{"compound": "Mg3BeS4", "space_group": "P-43m, no. 215", "method": "r2SCAN", "formation energy from the elements [eV/atom]": -1.49}
{"compound": "Ba2PbInO6", "space_group": "Fm-3m, no. 225", "method": "r²SCAN+rVV10", "formation energy from the elements [eV/atom]": -2.03}